Computed values

Hg3Zn3S5Se (P3m1), under biaxial strain of +1% in the (0001) plane by DFT (PBEsol) -> energy relative to the unstrained cell 1.314 meV/atom, mean in-plane stress, positive in tension 0.954 GPa